DFT results

* Sc4Se3S (#65): linear response in r²SCAN λ 0.55
* Zr6N5 (#12): linear response in r²SCAN λ 0.59
* MgPd2 (#62): linear response in r²SCAN λ 0.09
* LaRuSi3 (I4mm): linear response in PBEsol λ 0.41